crystal  system  method  remark  activation energy relative to the separately adsorbed reactants [eV]
cyclo[C(C(C)(CH3))CHCHC(CH2)CHCH]_ad + O_ad → cyclo[C(C(C)(CH3))CHCHC(CH)CHCH]_ad + OH_ad on the (10-11) surface of Ru  -  r²SCAN+rVV10//rev-vdW-DF2  the same calculation in rev-vdW-DF2 missed its lab check  1.38
reaction MoO2(acac)2* + O* → MoO2(acac)* + CH3C(O)2CHC(CH3)O* on Mo(110)  acac: acetylacetonate  RPBE//rev-vdW-DF2  the saddle has no imaginary mode on a rigid slab  1.69